Computed values

According to r²SCAN, a Ga atom (bonded to 5 O; 3.47 Å from the defect) at interstitial H (charge +1; as a hydroxyl; nearest metals Ga at 2.5 Å, Zn at 2.7 Å, Zn at 2.7 Å, In at 2.8 Å and Zn at 2.8 Å) in a-InGaZnO₄ cooled at a rate of 3 × 10¹² K/s (remark: not checked against measurements; a learned potential made the glass; without the cell's charged background, about 0.2 eV higher per unit of positive charge; with the core hole its sign may differ) has a Ga 1s BE shift (initial state only) vs. mean Ga BE of the defect-free film of 0.11 eV and a Ga 1s binding energy shift in the initial-state approximation, relative to the same atom without the defect of 0.06 eV.